{"formula": "Ta3NbV", "sg": "C2/m", "case": "(010) facet, 6.8 Å thick film", "xc": "HSE06 hybrid DFT", "workfunction [eV]": 4.8}
{"formula": "Mo9Pt2Ag", "sg": "P2/m", "case": "neutral Pt vacancy, 24-atom cell", "xc": "HSE06 hybrid DFT", "DOS near E_F (about ±0.4 eV) [states/eV per atom]": 0.633}
{"formula": "CdHgZn3Te5", "sg": "P1", "case": "neutral Zn vacancy (site 1 of 3), 30-atom cell, from the pure elements", "xc": "r2SCAN meta-GGA", "remark": "doubtful", "E_f [eV]": 2.4}
{"formula": "UPO4Cl", "sg": "Cmcm", "case": "(001) surface, 7.0 Å film", "xc": "DFT (PBEsol)", "average nearest-neighbor distance ⟨d_NN⟩ [Å]": 1.809, "separation of the film's two opposite outermost atomic planes [Å]": 5.102, "shortest interatomic distance [Å]": 1.538}
{"formula": "Ta2Cr", "sg": "I4/mmm", "case": "(001) surface, 14.5 Å film", "xc": "MACE-MPA-0 (machine-learned potential)", "γ_surf [J/m^2]": 2.6}
{"formula": "MgAgF4", "sg": "P2_1/c", "xc": "HSE06 hybrid DFT", "remark": "doubtful: it includes the strain energy of another functional's geometry", "formation energy per atom [eV/atom]": -2.3}
{"formula": "FeCoAl2", "sg": "Pmma", "case": "germanium incorporated on the aluminum sublattice (GeAl) (next to 2 Co and 6 Fe), on 1 of 16 sublattice sites", "xc": "DFT (PBEsol)", "highest spin moment of any atom [Bohr magnetons]": 0.658}
{"formula": "SrMg4AgZn2", "sg": "R-3m", "case": "cadmium incorporated on the silver sublattice (CdAg), 14.3% Cd-doped", "xc": "DFT (PBEsol)", "DOS near E_F (about ±0.4 eV) [states/eV per atom]": 0.444}